Simulation summary

| Formula | Space group | System | Theory | Calculated minimum vertical band gap [eV] |
|---|---|---|---|---|
| Ba2GaVO6 | Fm-3m | - | DFT-HSE06 | 2.901 |
| tetragonal ordered Ge0.25Si0.75 | P-4m2 | - | OFR2 | 0.745 |
| tetragonal B3N2P | I-4m2 | 20 GPa | DD-RSH-CAM | 2.577 |
| hexagonal ordered GaTe0.5S0.5 | P6_3mc | 2 GPa | DD-r2SCANH | 1.641 |